Calculated properties

YScS3 (Pnma), (121) surface, ending in S over 2 S by r2SCAN => specific surface energy 0.81 J m⁻²
orthorhombic MgSiN₂ (Pna2₁), N-site O, site 4a at 0.05 0.6 0.36 by r2SCAN with HSE06 band edges => number of unpaired electrons per defect of charge +1 0.00, number of unpaired electrons per defect of charge 0 1, number of unpaired electrons per defect of charge -1 0.00
CuB₂S₄O₁₆(1̄11) (P1̄), a half layer of O termination above 2 O, B, O, a half layer of O and O, from the bulk band edges by HSE06 => CBM depth below vacuum 5.83 eV
Mn₂Sc(001) (Cmcm), a half layer of Mn termination above Sc by r2SCAN => workfunction 3.09 eV